Calculated properties

[hybrid DFT (HSE06)] ordered Sn₀.₅Si₀.₅O₂ (Cmmm, #65), (001) in-plane biaxial strain of +0.8%: calculated E_g (direct) = 3.598 eV